Computed values

1. reaction between surface-bound AlCl and H that leaves Al and HCl adsorbed on a RuAl(100) surface terminated by aluminum: harmonic transition-state theory on rev-vdW-DF2 (remark: this method missed its lab check on barriers; the path may rise further; only an estimate, as no saddle converged) log10 of the forward rate constant in s⁻¹ (200 °C, per site at unit coverages) -4.6, log10 of the forward rate constant in s⁻¹ (300 °C, per site at unit coverages) -1.3, log10 of the forward rate constant in s⁻¹ (400 °C, per site at unit coverages) 1.0